DFT results

## nickelous nitrate (space group C2/c)
r2SCAN+U+rVV10 results
largest local moment: 1.69 Bohr magnetons
magnetization: 0.00 T
energetic preference for ferromagnetism over the lowest-lying alternative ordering: -6 meV per magnetic atom